Compound; Space group; Case; Functional; Remark; Result
MgNi2Si2; I4/mmm; (100) surface, 9.5 Å film; r²SCAN; -; mean density of states in a window of roughly ±0.2 eV centred on EF 0.416 states/eV per atom
TiMoC; R3m; (11-20) facet, 4.5 Å film; DFT-LDA; -; mean density of states in a window of roughly ±0.2 eV centred on EF 1.125 states/eV per atom
Nb₄InC₂P; P-6m2; (11-20) facet, 8.0 Å film; TM; -; mean density of states in a window of roughly ±0.2 eV centred on EF 0.667 states/eV per atom
Pt₆Ga₈Si; R-3; (10-11) facet, 11.7 Å film; HSE; -; mean density of states in a window of roughly ±0.2 eV centred on EF 0.229 states/eV per atom
LaIr₄B₄; P4₂/n; (001) facet, 7.9 Å film; MS0; -; mean density of states in a window of roughly ±0.2 eV centred on EF 0.386 states/eV per atom
Sc5PtIn4; P4/mmm; (101) surface, 9.6 Å film; r²SCAN+SOC; -; mean density of states in a window of roughly ±0.2 eV centred on EF 0.788 states/eV per atom
VFe2Pt3; P4/mmm; -; GGA-PBEsol; -; "mean density of states in a window of roughly ±0.2 eV centred on EF 0.729 states/eV per atom; spin polarization around the Fermi energy -3.49 %; GH 125.8 GPa; Young's modulus E in the Hill approximation 321.4 GPa; elastic tensor component C11 475.8 GPa; elastic tensor component C12 82.29 GPa"
Ag₃Ga₂; R-3; (10-11) facet, 12.0 Å film; GGA-PBEsol; doubtful; mean density of states in a window of roughly ±0.2 eV centred on EF 0.302 states/eV per atom
ScNiP; Pnma; (001) surface, 14.0 Å film; HSE; -; mean density of states in a window of roughly ±0.2 eV centred on EF 0.269 states/eV per atom
Ru₂CuAl₃; Cmmm; -; vdW-DF-cx; -; mean density of states in a window of roughly ±0.2 eV centred on EF 0.318 states/eV per atom
Au₂Sn₃; R-3c; (10-11) facet, 11.7 Å film; DFT-LDA; -; mean density of states in a window of roughly ±0.2 eV centred on EF 0.467 states/eV per atom
Hf₂AgZn₂; P4/mbm; -; GGA-PBEsol; -; "mean density of states in a window of roughly ±0.2 eV centred on EF 0.624 states/eV per atom; GH 60.41 GPa; Young's modulus E in the Hill approximation 156.6 GPa; elastic tensor component C11 193.5 GPa; elastic tensor component C12 88.20 GPa; elastic tensor component C13 109.5 GPa"
CaYPt₂; Fm-3m; -; r²SCAN+SOC; -; "mean density of states in a window of roughly ±0.2 eV centred on EF 0.433 states/eV per atom; mean carrier speed at the Fermi energy 7.835 10⁵ m/s"
HfNiGe₂; P4/nmm; -; BLYP; -; mean density of states in a window of roughly ±0.2 eV centred on EF 0.576 states/eV per atom
BaAuO₂; R-3m; (11-20) facet, 8.4 Å film; r²SCAN; -; mean density of states in a window of roughly ±0.2 eV centred on EF 1.641 states/eV per atom
Hf8Sn; I4/mmm; (110) surface, 13.4 Å film; SCAN+rVV10; -; mean density of states in a window of roughly ±0.2 eV centred on EF 1.432 states/eV per atom
Pd₈AuSn₆; R-3; (11-20) facet, 7.8 Å film; HSE12s; -; mean density of states in a window of roughly ±0.2 eV centred on EF 0.426 states/eV per atom
WMo₂Cr; P4mm; (110) facet, 4.3 Å film; HLE17; -; mean density of states in a window of roughly ±0.2 eV centred on EF 1.147 states/eV per atom
Y₅AgIn₄; P4/mmm; (110) facet, 10.0 Å film; BLYP; -; mean density of states in a window of roughly ±0.2 eV centred on EF 0.839 states/eV per atom
ordered Mg₀.₇₅Zn₀.₂₅Au; P4/mmm; (110) facet, 9.2 Å film; vdW-DF2; -; mean density of states in a window of roughly ±0.2 eV centred on EF 0.347 states/eV per atom
PtPd₃P; C2/m; (100) facet, 10.9 Å film; HSE; -; mean density of states in a window of roughly ±0.2 eV centred on EF 0.392 states/eV per atom
MgHfZrAg; P4mm; (110) surface, 6.7 Å film; GGA-PBEsol; -; mean density of states in a window of roughly ±0.2 eV centred on EF 1.095 states/eV per atom
La₃Cu₂Zn₇; C2/m; (100) facet, 8.8 Å film; DFT-LDA; -; mean density of states in a window of roughly ±0.2 eV centred on EF 0.731 states/eV per atom
CuAuSn; F-43m; (110) facet, 4.3 Å film; GGA-PBEsol; doubtful; mean density of states in a window of roughly ±0.2 eV centred on EF 0.743 states/eV per atom